Cr3RuRh6 (space group P21/m, #11)
functional: r2SCAN meta-GGA
mean Bader basin volume (Cr): 10.0 Å³
mean Bader basin volume (Ru): 14.0 Å³
mean Bader basin volume (Rh): 15.2 Å³

C2H8Li2N10O3 (space group P-1, #2)
functional: r2SCAN+rVV10
bulk over shear modulus: 2.51
longitudinal sound speed: 5.22 km/s
transverse sound speed: 2.67 km/s
mean sound speed: 2.99 km/s
Debye temperature: 428 K
minimum lattice thermal conductivity: 1.4 W/(m K)

KNaS3 (space group Cmc21, #36)
functional: r2SCAN+rVV10
volume: 25 Å³/atom

Ba2O(OH)2 (space group C2/m)
functional: r2SCAN meta-GGA
formation energy: -2.2 eV/atom